| formula | space group | method | remark | ΔE_f [eV per atom] | observed |
|---|---|---|---|---|---|
| CdB2ZrS3O3 | P1 | PBEsol | - | -1.62 | - |
| Ta2MoPd | P4/mmm | r2SCAN | - | -0.20 | - |
| SrAs2 | P21/m | PET-OMat-S (machine-learned potential) | - | -0.76 | - |
| MnIr2 | Cmmm | OFR2 | doubtful: it includes the strain energy of another functional's geometry | -0.18 | - |
| AgAl | P213 | HSE06 | - | -0.01 | - |
| MgCd3Te2S2 | Fmm2 | PET-MAD-S 1.6 (machine-learned potential) | - | -0.84 | - |
| MgAuIn | F-43m | PET-OMAD-S (machine-learned potential) | - | -0.39 | - |
| β-MoB2 | R-3m | r²SCAN-L | - | -0.41 | MoB2 (phase not stated): formation enthalpy = -23 kcal/mol (298 K) |
| SnGe3Si6 | I-4m2 | HSE06 | - | 0.06 | - |
| Cr2Ta2C3 | C2/m | PET-OMat-S (machine-learned potential) | - | -0.42 | - |
| Cs5AgO2Te | P4/mmm | MACE-MPA-0 (machine-learned potential) | - | -1.03 | - |
| InSbS3 | C2/m | LDA | doubtful: it includes the strain energy of another functional's geometry | -0.44 | - |
| Rh3CuAl4 | P4/mmm | optPBE-vdW | - | -0.85 | - |
| Ru2RhCo | P2/m | LDA | - | 0.13 | - |
| Rb2Ag2TiSe4 | C222 | r²SCAN+rVV10 | - | -1.07 | - |
| AgCu | I41/amd | LDA | doubtful: it includes the strain energy of another functional's geometry | 0.12 | - |
| Ga5N2As2Sb | R3m | r²SCAN+SOC | doubtful: it includes the strain energy of another functional's geometry | -0.07 | - |
| VGeW | I4mm | SCAN+rVV10 | - | -0.10 | - |
| Sc2PO | R-3m | HSE06 | - | -2.19 | - |
| AgCuCdPbSe4 | I-4 | PET-OMat-S (machine-learned potential) | - | -0.28 | - |
| GaAl4N2P3 | I-4m2 | TM | - | -0.61 | - |
| Ti3Nb | Amm2 | PET-OMat-S (machine-learned potential) | doubtful: it relaxed to a cell whose proportions differ from the given one's by over 8% | 0.04 | - |
| NiCuIn4 | P4/mmm | PBEsol | - | -0.09 | - |
| YLuInO2 | I4mm | optPBE-vdW | - | -2.59 | - |
| Au2GeSiS4 | Fmm2 | PET-OMat-S (machine-learned potential) | - | -0.18 | - |
| In3Al3As3N2Sb | Cm | PBEsol | - | -0.22 | - |
| Cu2FeSiS4 | I-42m | HSE06 | not the ground state | -0.69 | - |
| Bi2O2S (bismuth oxysulphide) | C2/c | r2SCAN | - | -0.95 | - |
| Cs2PbCl6 (caesium hexachloroplumbate(IV)) | P-3m1 | HSE06 | - | -1.42 | - |
| In4O4I3Br | Cm | LDA | doubtful: it includes the strain energy of another functional's geometry | -1.42 | - |
| MgSbAs | Pna21 | WC | - | -0.14 | - |
| ZrAuAl | P-6m2 | PBEsol | - | -0.66 | - |